Simulation summary

| crystal | symmetry | method | remark | formation energy from the elements [eV/atom] | experimental value |
|---|---|---|---|---|---|
| A15 Mo3Al | Pm-3n, No. 223 | r²SCAN | doubtful: it includes the strain energy of another functional's geometry | -0.3 | - |
| FeB-type LaSi | - | GGA-PBE | - | -0.7 | formation enthalpy = -130 kJ/mol (298 K) |